We ran PBEsol on the 180° domain wall on (010) in polar orthorhombic (Pca21) HfO2 (with the tetragonal pattern reversed and the polar layers in register, which is locally Pbca) (remark: not checked against measurements) and found that its wall energy is -31.4 mJ/m², its barrier for the whole wall to move one step (with oxygen crossing the cation plane) is 231.5 mJ/m² and its change in polarization across the wall (with oxygen crossing the cation plane) is 135.6 μC/cm².
When a free pair of neutral helium and lutetium atoms (collision treated classically, repulsive wall only, lowest state found, as a function of relative translational energy) is calculated with scalar-relativistic PBE0 (remark: not checked against measurements), the momentum-transfer cross section (at 100 eV) is 1.72 Å², the momentum-transfer cross section (at 300 eV) is 0.880 Å², the momentum-transfer cross section (at 1000 eV) is 0.377 Å² and the momentum-transfer cross section (at 3000 eV) is 0.153 Å².
We ran r²SCAN on an H atom (neighbours Ga at 1.57 Å (which has 4 O); nearest O at 2.77 and 2.83 Å) at an O vacancy holding one H (charge +1; as H on metal; the missing O was bonded to 2 Ga and 1 Zn; nearest metals Ga at 1.9 Å, Zn at 2.4 Å, Ga at 2.9 Å, Ga at 3.0 Å and In at 3.5 Å) in non-crystalline InGaZnO4 (remark: such values missed their lab check, which had only other elements; a learned potential made the glass) and found that its quadrupole coupling C_Q of ²H is 0.072 MHz and its field-gradient asymmetry η is 0.00.
When scission of surface-bound CCCHO into surface-bound HCO and C2 on Mo(111) is calculated with harmonic transition-state theory on r2SCAN+rVV10//rev-vdW-DF2 (remark: the same calculation in rev-vdW-DF2 missed its lab check on barriers), the log10 of the forward rate constant in s⁻¹ (200 °C) is 9.6, the log10 of the forward rate constant in s⁻¹ (300 °C) is 10.3, the log10 of the forward rate constant in s⁻¹ (400 °C) is 10.7 and the log10 of the backward rate constant in s⁻¹ (300 °C, per site at unit coverages) is 9.5.
We ran r²SCAN on Ru_Al substitutional defect at the coincidence-site interface of RuAl(110) and TiN(111) with N termination of TiN (antisite coverage of 1 per 1.64 nm², lattice matching 13:21 (surface cells), θ = 11.3°, ε(TiN) = 1.7%, -1.2%) (remark: not checked against measurements; an idealized interface, with no sites tried inside the TiN) and found that its segregation energy from a substitutional site in bulk RuAl (negative if bound) (most stable site) is -0.12 eV.
We ran ωB97M-V//ωB97X-D3(BJ) on the gas-phase dissociation HfEt(NMe2)3⁺ (rearranged) → Hf(NMe2)3 + C2H5⁺ (remark: not checked against measurements) and found that its dissociation energy at 0 K is 4.13 eV.
We ran scalar-relativistic r2SCAN on a free pair of neutral cesium atoms (unrestricted formalism, lowest electronic state obtained) and found that its net number of unpaired spins (0.35 Å apart) is 0.00, its net number of unpaired spins (0.4 Å apart) is 0.00, its net number of unpaired spins (0.45 Å apart) is 0.00, its net number of unpaired spins (0.5 Å apart) is 2, its net number of unpaired spins (0.6 Å apart) is 2 and its net number of unpaired spins (0.7 Å apart) is 2.
When the band of the Si-H stretch of SiH bonded to Ge and two Si (one mode per cell) at the reacting site after the step SiH2Cl2(g) → SiH2Cl* + Cl* (at two bonded surface atoms (bare Ge and bare Ge)) on H/Si(110) (H-capped everywhere but the reacting site) (cell covering 1.3 square nanometres) is calculated with r2SCAN+rVV10 (remark: not checked against measurements; this method's intensities are noisy on Si and Ge, and weak ones by twofold or more; the product may have lower forms), the infrared intensity (per cell, field normal to the surface) is 2.8 km/mol.
We ran LAK ΔSCF on r2SCAN geometries on an O atom (neighbours Ga at 1.83 Å (which has 4 O), Ga at 1.90 Å (4 O), Ga at 2.06 Å (5 O); 2.39 Å from the defect) at an O vacancy holding one H (charge +1; as H on metal; the missing O was bonded to 4 Ga; nearest metals Ga at 1.8 Å, Ga at 2.1 Å, Ga at 2.2 Å, Ga at 2.3 Å and Ga at 3.4 Å) in non-crystalline Ga2O3 (remark: not checked against measurements; a learned potential made the glass; without the cell's charged background, about 0.2 eV higher per unit of positive charge) and found that its core-level O 1s binding-energy shift (relative to its element's mean in the defect-free film) is 0.38 eV.
We ran r2SCAN+rVV10 on the reaction O-H* + GaMe3 → O-GaMe2* + CH4 (GaMe3 = trimethylgallium) at a full inhibitor layer of aniline (bound by aniline + OH* → C6H6N* + H2O; 4.5 per nm²), less one molecule per cell, on amorphous Al2O3 with 7.2 OH per nm² (1.11 nm² cell) (remark: not checked against measurements; one patch of a glass that a learned potential made; the slab has a lower form) and found that its reaction energy (from the separated reactants to the adsorbed products) is -1.11 eV and its reaction energy (from the separated reactants to the separated products) is -0.93 eV.
We ran ωB97M(2)//PBE0-D3(BJ) on the gas-phase reaction Al(SiH3)Cl2 → AlCl2 + SiH3 (remark: not checked against measurements) and found that its bond dissociation enthalpy at 298 K is 293.6 kJ/mol.
When the aqueous cleavage of the Si-O bond of Si(OH)3-OSiH3 (a cluster model of SiO2) by water (helped by H3PO4) (3 further explicit waters, etchant at 1 mol/L, associative path) is calculated with ωB97M-V/C-PCM//B3LYP-D4 (remark: this method missed its lab check; in ωB97M-V/SMD it lies below a neighboring minimum, so is no barrier from that side), the Gibbs energy of the third transition state relative to the separated reactants (H transfer, 25 °C) is 82.4 kJ/mol and the Gibbs energy of the fourth transition state relative to the separated reactants (Si-O breaks, 25 °C) is 85.5 kJ/mol.
When the dissociation of adsorbed CH3CH into adsorbed CH3 and CH on the Si-terminated (112) surface of tetragonal WSi2 is calculated with r2SCAN+rVV10//rev-vdW-DF2 (remark: not checked against measurements; the surface itself rearranges), the reaction energy (each species adsorbed separately) is -0.90 eV.
We ran RPBE//r2SCAN+rVV10 on the reaction Zr* + THF(g) → Zr(THF)* at a top Zr atom (originally bonded to 6 F) on beta-ZrF4 (100) (simulation cell with a 1.54 nm² cross-section parallel to the surface) (remark: not checked against measurements) and found that its reaction energy of the ligand's uptake is -0.27 eV.
We ran r²SCAN on a Ga atom (bonded to 5 O; 2.70 Å from the defect) at interstitial H (charge -1; as a hydroxyl; nearest metals Ga at 2.3 Å, Ga at 2.6 Å, Ga at 2.7 Å, In at 2.8 Å and Ga at 3.1 Å) in amorphous In-Ga mixed oxide with a molar In-to-Ga ratio of 1:2 (remark: such values missed their lab check; a learned potential made the glass; metals trap two of the electrons, and in HSE06 such forms are almost never as stable as charge +1; includes a lasting rearrangement of the glass) and found that its quadrupole coupling C_Q of ⁷¹Ga is -16.2 MHz and its field-gradient asymmetry η is 0.30.
When a Ga atom (bonded to 4 O; 2.89 Å from the defect) at interstitial H (charge -1; as a hydroxyl; nearest metals Zn at 2.3 Å, Zn at 2.4 Å, Ga at 2.5 Å, Ga at 2.6 Å and In at 2.6 Å) in amorphous indium gallium zinc oxide with an atomic ratio of In:Ga:Zn = 3:1:1 is calculated with r²SCAN (remark: such values missed their lab check; a learned potential made the glass; it may ionize in a larger cell; metals trap two of the electrons, and in HSE06 such forms are almost never as stable as charge +1), the quadrupole coupling C_Q of ⁷¹Ga is 20.0 MHz and the field-gradient asymmetry η is 0.75.
When a V_O center in bixbyite Y2O3 (charge +2, atom: Y with 5 O at 2.13 to 2.27 Å, 2.6 Å from the defect) is calculated with HSE06 ΔSCF on r2SCAN geometries (remark: such values missed their lab check, which had only other elements), the core-level Y 3d binding-energy shift (relative to the same site in the perfect crystal) is 0.79 eV and the core-level Y 3d binding-energy shift (relative to the mean over Y's sites in the perfect crystal) is 0.76 eV.
When a C atom (bonded to H and 2 C, and to Ru of the surface) of intact adsorbed (benzene)(1,3-cyclohexadiene)ruthenium on bare Ru(0001) surface (adsorbed at a surface density of 0.99 × 10¹⁴ per cm²) is calculated with r2SCAN ΔSCF on r2SCAN+rVV10 geometries (remark: not checked against measurements; partly dissociated, with a bond stretched by over 18%; at best metastable, as a reacted form is lower), the core-level C 1s binding-energy shift (relative to C bonded to H, 2 C and Ru in gaseous Ru(C6H6)(chd), 1.42, 1.42 and 2.21 Å from its heavy neighbours, after adding the adsorbate-free surface's work function) is -1.67 eV, the initial-state part of the C 1s shift (relative to C bonded to H, 2 C and Ru in gaseous Ru(C6H6)(chd), 1.42, 1.42 and 2.21 Å from its heavy neighbours, after adding the adsorbate-free surface's work function) is 0.80 eV and the final-state (screening) part of the C 1s shift (relative to C bonded to H, 2 C and Ru in gaseous Ru(C6H6)(chd), 1.42, 1.42 and 2.21 Å from its heavy neighbours, after adding the adsorbate-free surface's work function) is -2.47 eV.
When rock-salt HfN (Fm-3m) is calculated with r²SCAN (remark: not checked against measurements), the electron-phonon coupling constant λ is 0.958, the transport electron-phonon coupling constant λ_tr is 1.33 and the logarithmic average phonon energy ω_log is 22.1 meV.
When a Hf_Zr center in ZrO2 (#137) is calculated with r²SCAN, the Bader charge of the Hf atom (defect charge +2) is 2.74 e and the Bader charge of the Hf atom (defect charge 0) is 2.74 e.
When monoclinic P21/c ZrO2 doped with 6.25% Si on the cation sites (zero external stress, random alloy modelled by one Zr30Si2O64 SQS) is calculated with HSE06 on r2SCAN+rVV10 geometries (remark: not checked against measurements), the energy relative to the polar Pca21 phase is -57.2 meV per formula unit.
When Al3Ni5 (#65) (cell chosen so that a < b) is calculated with r²SCAN (remark: not checked against measurements), the Schottky defect formation energy per formula unit (defects far apart) is 9.95 eV, the antisite pair formation energy (defects far apart) is 0.86 eV, the Ni Frenkel pair formation energy (defects far apart) is 4.87 eV and the Al Frenkel pair formation energy (defects far apart) is 6.08 eV.
We ran r²SCAN on interstitial H in amorphous Ga-Zn oxide (Ga:Zn = 2:1) (168-atom sample no. 7, Fermi level at the conduction band minimum, against ½H2) (remark: a learned potential made the glass; not checked against measurements; includes a lasting rearrangement of the glass) and found that its formation energy at the most stable site (charge -1, as a hydroxyl beside two trapped electrons) is 0.21 eV.
We ran PBEsol on rutile TiO2–SiO2 with (110) superlattice ordering (2 and 2 cation planes in turn, stress-free, space group Pma2, the ideal rutile cell's axes a ≤ b) (remark: not checked against measurements; functionals disagree on whether it's polar; the cell is polar, so this may be a frozen ferroelectric's response; undoped rutile TiO2 comes out much too soft) and found that its ionic polarization from formal charges is 4.4 μC/cm².
We ran PBE0-D3(BJ) on gaseous InMe2Br and found that its In-C distance (centre to ligand) is 2.137 Å, its In-Br distance (centre to ligand) is 2.512 Å, its intrinsic atomic orbital charge on the central In is 0.95 e and its Bader charge on the central In is 1.28 e.
When an adlayer of CH on Si-terminated CoSi2(111) (1.12 nm² cell) is calculated with rev-vdW-DF2 (remark: not checked against measurements), the mean formation energy per adsorbate (0.9 per nm², against CH4(g) and H2(g)) is 1.89 eV.
When a Zn atom (bonded to 4 O at 1.96 to 2.01 Å) in amorphous In-Zn oxide (In:Zn = 5:1) (defect-free, quenched sample 1) is calculated with r2SCAN with semicore states (remark: such values missed their lab check; a learned potential made the glass), the quadrupole coupling C_Q of ⁶⁷Zn is -14.3 MHz.
When O at an interstitial site in amorphous In-Ga-Zn oxide (In:Ga:Zn = 1:4:1 at. ratio) (at a site where it rests at charge 0 as a peroxide ion, with O bonded to Ga at 2.03 Å, Ga at 2.10 Å, and O bonded to Zn at 2.03 Å, In at 2.17 Å, In at 2.25 Å, Fermi level at the conduction band minimum, against ½O2) is calculated with r²SCAN (remark: a learned potential made the glass; not checked against measurements, and a related check on crystals missed; one site in one model), the formation energy (charge 0) is 0.76 eV and the formation energy (charge -2) is -1.83 eV.
When a Ti atom (bonded to 5 O at 1.80 to 2.22 Å and 1 N at 2.29 Å; 3.4 Å from the defect's centre; 2.1 Å into the amorphous HfO2 from the electrode's outer plane) at Cl on N's site (in the electrode's outer plane) in a stack of amorphous HfO2 between TiN(001) electrodes with 5.2 more O per nm² is calculated with LAK ΔSCF on r2SCAN geometries (remark: atoms' shifts narrowly missed their lab check; one small model of the interface; the stack has a lower, rebuilt form; includes a wider rearrangement of the stack; atoms move off their sites; a final state screened by an electron from the metal, up to 1 eV under the poorly screened one), the core-level Ti 2p3/2 binding energy (from the Fermi level, calibrated to one measured line) is 456.69 eV and the core-level Ti 2p binding-energy shift (relative to the mean line inside the electrode without the defect) is 1.76 eV.
We ran r2SCAN on r2SCAN+rVV10 geometries on the reaction Si-O + HF → Si-F + H-O of one molecule with one Si-O bond in glassy Si4O5N2 (scission of one 1.64 Å bond chosen for its low-lying transition state, with 3 O and 1 N around the attacked silicon and 2 Si subtending 125° at the leaving oxygen) (remark: not checked against measurements; a learned potential made the glass) and found that its energy of the molecule beside the bond before it reacts (relative to the free gas and the empty glass) is -0.16 eV.
When Ti-doped orthorhombic Pbcn Hf0.5Zr0.5O2 with 9.38% of cation sites doped (zero external stress, random alloy modelled by one Zr15Hf14Ti3O64 SQS) is calculated with r²SCAN (remark: not checked against measurements), the energy relative to the polar Pca21 phase is 18.5 meV per formula unit.
We ran r2SCAN with HSE06 band edges on a Mg_Zr center in ZrHfO4 (#2) (ordered alloy, under the most favorable growth conditions for the defect, Δμ_Mg = -4.85 eV and Δμ_Zr = -9.04 eV relative to the elemental phases) (remark: not checked against measurements) and found that its formation energy with Fermi level at valence band top (charge 0) is 3.29 eV, its formation energy with Fermi level at valence band top (charge -2) is 5.73 eV and its formation energy with Fermi level in mid gap is 0.35 eV.